Calculated properties

Q: What does DFT (LDA) give for germanium-doped wurtzite Al0.67Sc0.33N (6.25% of the cation sites) with 2.08% compensating cation vacancies (stress-free, one quasi-random Al28Sc16Ge3N48 cell, lowest unconstrained path found for polarization reversal in 48 formula units) (remark: not checked against measurements)?
A: The ferroelectric switching barrier is 59.5 meV per formula unit.

Q: What does DFT-r2SCAN give for polar orthorhombic (space group No. 29) Hf0.5Zr0.5O2 co-substituted with La (6.25% of cation sites) and Y (6.25% of cation sites) plus compensating O-site vacancies (3.12% of O sites) (stress-free, one quasi-random Hf14Zr14La2Y2O62 cell, uniform polarization reversal with oxygen crossing the cation planes, through Pbcm) (remark: not checked against measurements)?
A: The ferroelectric switching barrier is 165.7 meV per formula unit, the reaction energy of polarization switching, E_final − E_initial, without dopant rearrangement is 36.2 meV per formula unit and the half of the polarisation reversal 2P_s along the c-axis is 70.6 μC/cm².

Task: estimate the HSE06 on r2SCAN+rVV10 geometries result for barium-doped HfO2 in the polar Pca2_1 phase, Ba on 9.38% of cation sites with compensating V_O on 4.69% of O sites (stress-free, one quasi-random Hf29Ba3O61 cell, uniform polarization reversal with the polar and spacer layers swapping roles) (remark: not checked against measurements; a more distorted form of the stress-free polar phase is lower; includes an atom's hop to another site; may be too low, as this method's own top may lie elsewhere; another path to the same state is lower).
Answer: ferroelectric switching barrier 39.3 meV per formula unit

Q: What does r2SCAN+rVV10 give for wurtzite Al0.75Sc0.25N with 16.7% In on the cation sublattice (stress-free, one quasi-random Al28Sc12In8N48 cell, lowest unconstrained path found for polarization reversal in 48 formula units) (remark: not checked against measurements)?
A: The ferroelectric switching barrier is 76.7 meV per formula unit.

Q: What does HSE06 on r2SCAN+rVV10 geometries give for neodymium-doped Hf0.5Zr0.5O2 in the polar Pca2_1 phase, Nd on 12.5% of cation sites with compensating V_O on 3.12% of O sites (stress-free, one quasi-random Hf14Zr14Nd4O62 cell, lowest unconstrained path found for polarization reversal in 32 formula units) (remark: not checked against measurements)?
A: The ferroelectric switching barrier is 66.9 meV per formula unit.

Task: estimate the r2SCAN+rVV10 result for wurtzite AlN with 16.7% Sc on the cation sublattice ((0001) film at +2% biaxial strain, one quasi-random Al40Sc8N48 cell, lowest unconstrained path found for polarization reversal in 48 formula units) (remark: not checked against measurements).
Answer: ferroelectric switching barrier 67.6 meV per formula unit

Task: estimate the DFT (LDA) result for polar orthorhombic (Pca21) Hf0.5Zr0.5O2 with Sn on 18.8% of the cation sites (stress-free, one quasi-random Hf13Zr13Sn6O64 cell, uniform polarization reversal with the polar and spacer layers swapping roles) (remark: not checked against measurements).
Answer: ferroelectric switching barrier 71.1 meV per formula unit, reaction energy of polarization switching, E_final − E_initial, without dopant rearrangement -1.7 meV per formula unit and half of the polarisation reversal 2P_s along the c-axis 51.0 μC/cm²

Q: What does DFT (LDA) give for polar orthorhombic (space group No. 29) ZrO2 co-substituted with Y (3.12% of cation sites) and Ga (3.12% of cation sites) plus compensating O-site vacancies (1.56% of O sites) (stress-free, one quasi-random Zr30YGaO63 cell, lowest unconstrained path found for polarization reversal in 32 formula units) (remark: not checked against measurements; its saddle is one of uniform reversal)?
A: The ferroelectric switching barrier is 20.7 meV per formula unit.

Q: What does HSE06 on r2SCAN+rVV10 geometries give for HfO2 (Pca2₁) ((011) film at +3% biaxial strain, lowest unconstrained path found for polarization reversal in 32 formula units) (remark: not checked against measurements)?
A: The ferroelectric switching barrier is 29.7 meV per formula unit.

Q: What does DFT (LDA) give for polar o-HfO2 with 6.25% of the cations replaced by Ti ((111) film at +3% biaxial strain, one quasi-random Hf30Ti2O64 cell, uniform polarization reversal with oxygen crossing the cation planes, through Pbcm) (remark: not checked against measurements)?
A: The ferroelectric switching barrier is 181.2 meV per formula unit, the reaction energy of polarization switching, E_final − E_initial, without dopant rearrangement is 6.8 meV per formula unit and the half of the polarisation reversal 2P_s along the c-axis is 77.8 μC/cm².

Task: estimate the DFT-PBEsol result for wurtzite Al0.75Sc0.25N with Y on 8.33% of the cation sites ((0001) film at +3% biaxial strain, one quasi-random Al32Sc12Y4N48 cell, lowest unconstrained path found for polarization reversal in 48 formula units) (remark: not checked against measurements).
Answer: ferroelectric switching barrier 37.4 meV per formula unit

Q: What does DFT-r2SCAN give for polar o-Hf0.25Zr0.75O2 with 6.25% of the cations replaced by Ce (stress-free, one quasi-random Zr23Hf7Ce2O64 cell, uniform polarization reversal with the polar and spacer layers swapping roles) (remark: not checked against measurements; another path to the same state is lower)?
A: The ferroelectric switching barrier is 68.1 meV per formula unit.

Q: What does HSE06 on r2SCAN+rVV10 geometries give for wurtzite Al0.83Sc0.17N with 2.08% Y on the cation sublattice (stress-free, one quasi-random Al39Sc8YN48 cell, lowest unconstrained path found for polarization reversal in 48 formula units) (remark: not checked against measurements)?
A: The ferroelectric switching barrier is 73.3 meV per formula unit.

Q: What does DFT-PBEsol give for scandium-doped Hf0.5Zr0.5O2 in the polar Pca2_1 phase, Sc on 6.25% of cation sites with compensating V_O on 1.56% of O sites (stress-free, one quasi-random Hf15Zr15Sc2O63 cell, lowest unconstrained path found for polarization reversal in 32 formula units) (remark: not checked against measurements; its saddle is one of uniform reversal)?
A: The ferroelectric switching barrier is 42.0 meV per formula unit.

Q: What does r2SCAN+rVV10 give for oxygen-deficient ferroelectric o-phase HfO2 (Pca2_1), uncompensated, O-site vacancy fraction 1.56% ((001) film at -2% biaxial strain, Hf32O63 cell, uniform polarization reversal with the polar and spacer layers swapping roles) (remark: not checked against measurements)?
A: The ferroelectric switching barrier is 86.8 meV per formula unit, the reaction energy of polarization switching, E_final − E_initial, without dopant rearrangement is 6.3 meV per formula unit and the half of the polarisation reversal 2P_s along the c-axis is 60.6 μC/cm².

Task: estimate the DFT (LDA) result for wurtzite AlN with 16.7% Y on the cation sublattice ((0001) film at -2% biaxial strain, one quasi-random Al40Y8N48 cell, uniform polarization reversal through the layered hexagonal structure) (remark: not checked against measurements).
Answer: ferroelectric switching barrier 509.9 meV per formula unit and reaction energy of polarization switching, E_final − E_initial, without dopant rearrangement 7.0 meV per formula unit

Task: estimate the DFT (LDA) result for polar orthorhombic (Pca21) Hf0.5Zr0.5O2 with La on 6.25% of the cation sites, Al on 6.25% of the cation sites and compensating vacancies on 3.12% of the O sites (stress-free, one quasi-random Hf14Zr14La2Al2O62 cell, lowest unconstrained path found for polarization reversal in 32 formula units) (remark: not checked against measurements; the polar phase is strongly distorted; the path passes a structure below both polar states).
Answer: ferroelectric switching barrier 10.8 meV per formula unit

Task: estimate the HSE06 on r2SCAN+rVV10 geometries result for Hf0.5Zr0.5O2 (Pca2₁) (stress-free, one quasi-random Hf16Zr16O64 cell, lowest unconstrained path found for polarization reversal in 32 formula units) (remark: not checked against measurements).
Answer: ferroelectric switching barrier 67.8 meV per formula unit

Task: estimate the HSE06 on r2SCAN+rVV10 geometries result for polar orthorhombic (space group No. 29) Hf0.5Zr0.5O2 co-substituted with Al (3.12% of cation sites) and Ga (3.12% of cation sites) plus compensating O-site vacancies (1.56% of O sites) (stress-free, one quasi-random Hf15Zr15AlGaO63 cell, uniform polarization reversal through the tetragonal structure) (remark: not checked against measurements; the tetragonal structure is distorted).
Answer: ferroelectric switching barrier 43.3 meV per formula unit

Q: What does DFT (LDA) give for polar o-Hf0.5Zr0.5O2 with 6.25% of the cations replaced by Ce ((001) film at 0% biaxial strain, one quasi-random Hf15Zr15Ce2O64 cell, lowest unconstrained path found for polarization reversal in 32 formula units) (remark: not checked against measurements)?
A: The ferroelectric switching barrier is 38.6 meV per formula unit.

Q: What does HSE06 on r2SCAN+rVV10 geometries give for La/Ta co-substituted Pca2₁ ZrO2 (La on 6.25% of cation sites, Ta on 6.25% of cation sites) (stress-free, one quasi-random Zr28La2Ta2O64 cell, uniform polarization reversal with oxygen crossing the cation planes, through Pbcm) (remark: not checked against measurements)?
A: The ferroelectric switching barrier is 150.3 meV per formula unit.

Task: estimate the DFT (LDA) result for polar orthorhombic (Pca21) HfO2 with Y on 6.25% of the cation sites and Ta on 6.25% of the cation sites (stress-free, one quasi-random Hf28Y2Ta2O64 cell, uniform polarization reversal with oxygen crossing the cation planes, through Pbcm) (remark: not checked against measurements).
Answer: ferroelectric switching barrier 159.3 meV per formula unit, reaction energy of polarization switching, E_final − E_initial, without dopant rearrangement 0.1 meV per formula unit and half of the polarisation reversal 2P_s along the c-axis 67.4 μC/cm²

Q: What does HSE06 on r2SCAN+rVV10 geometries give for wurtzite GaN with 8.33% B on the cation sublattice (stress-free, one quasi-random Ga44B4N48 cell, uniform polarization reversal through the layered hexagonal structure) (remark: not checked against measurements)?
A: The ferroelectric switching barrier is 432.1 meV per formula unit.

Task: estimate the HSE06 on r2SCAN+rVV10 geometries result for wurtzite Al0.67Sc0.33N with 16.7% Ga on the cation sublattice ((0001) film at -2% biaxial strain, one quasi-random Al24Sc16Ga8N48 cell, lowest unconstrained path found for polarization reversal in 48 formula units) (remark: not checked against measurements).
Answer: ferroelectric switching barrier 70.8 meV per formula unit

Task: estimate the HSE06 on r2SCAN+rVV10 geometries result for yttrium-doped ZrO2 in the polar Pca2_1 phase, Y on 6.25% of cation sites with compensating V_O on 1.56% of O sites ((001) film at -3% biaxial strain, one quasi-random Zr30Y2O63 cell, uniform polarization reversal with the polar and spacer layers swapping roles) (remark: not checked against measurements).
Answer: ferroelectric switching barrier 35.9 meV per formula unit

Task: estimate the HSE06 on r2SCAN+rVV10 geometries result for wurtzite GaN with 50% Gd on the cation sublattice (stress-free, one quasi-random Ga24Gd24N48 cell, uniform polarization reversal through the layered hexagonal structure) (remark: not checked against measurements).
Answer: ferroelectric switching barrier 176.7 meV per formula unit

Q: What does HSE06 on r2SCAN+rVV10 geometries give for wurtzite Al0.75Sc0.25N with B on 8.33% of the cation sites ((0001) film at +1% biaxial strain, one quasi-random Al32Sc12B4N48 cell, lowest unconstrained path found for polarization reversal in 48 formula units) (remark: not checked against measurements)?
A: The ferroelectric switching barrier is 49.3 meV per formula unit.

Q: What does DFT-PBEsol give for polar orthorhombic (Pca21) ZrO2 with Si on 6.25% of the cation sites and uncompensated vacancies on 1.56% of the O sites (stress-free, one quasi-random Zr30Si2O63 cell, uniform polarization reversal through the tetragonal structure) (remark: not checked against measurements)?
A: The ferroelectric switching barrier is 26.4 meV per formula unit, the reaction energy of polarization switching, E_final − E_initial, without dopant rearrangement is 21.1 meV per formula unit and the half of the polarisation reversal 2P_s along the c-axis is 45.3 μC/cm².

Task: estimate the DFT-r2SCAN result for wurtzite GaN alloyed with Sr and Sn at 8.33% and 8.33% of the cation sites, respectively (stress-free, one quasi-random Ga40Sr4Sn4N48 cell, lowest unconstrained path found for polarization reversal in 48 formula units) (remark: not checked against measurements).
Answer: ferroelectric switching barrier 88.8 meV per formula unit

Q: What does DFT (LDA) give for polar o-Hf0.5Zr0.5O2 with 6.25% of the cations replaced by Ti ((001) film at -1% biaxial strain, one quasi-random Hf15Zr15Ti2O64 cell, uniform polarization reversal through the tetragonal structure) (remark: not checked against measurements)?
A: The ferroelectric switching barrier is 58.7 meV per formula unit, the reaction energy of polarization switching, E_final − E_initial, without dopant rearrangement is 2.4 meV per formula unit and the half of the polarisation reversal 2P_s along the c-axis is 60.4 μC/cm².

Q: What does r2SCAN+rVV10 give for aluminum-doped Hf0.5Zr0.5O2 in the polar Pca2_1 phase, Al on 6.25% of cation sites with compensating V_O on 1.56% of O sites ((001) film at -2% biaxial strain, one quasi-random Hf15Zr15Al2O63 cell, lowest unconstrained path found for polarization reversal in 32 formula units) (remark: not checked against measurements)?
A: The ferroelectric switching barrier is 33.0 meV per formula unit.

Q: What does r2SCAN+rVV10 give for wz-AlN:B (25 at.% of cations) with B in unbroken [0001] columns (stress-free, Al36B12N48 cell, uniform polarization reversal through the layered hexagonal structure) (remark: not checked against measurements)?
A: The ferroelectric switching barrier is 467.4 meV per formula unit and the reaction energy of polarization switching, E_final − E_initial, without dopant rearrangement is 0.0 meV per formula unit.